Calculated properties

| Compound | Case | Theory | Remark | ¹²¹Sb nuclear quadrupole coupling constant [MHz] | ηQ | Spin density integrated over the atom's Voronoi cell [electrons] | Integrated s spin density inside the atomic PAW sphere [electrons] | net p-electron spin within the atom's projector augmented-wave sphere [electrons] | Integrated d spin density inside the atomic PAW sphere [electrons] |
|---|---|---|---|---|---|---|---|---|---|
| hafnon (HfSiO4) | antimony at the hafnium position, charge -2, spin 1/2, about D2d symmetry, nucleus: Sb with 4 O at 2.25 Å, part of the defect and with the most spin | HSE06 hybrid DFT | this charge is never the stable one | 1071 | 0.00 | 0.476 | -0.004 | 0.414 | 0.004 |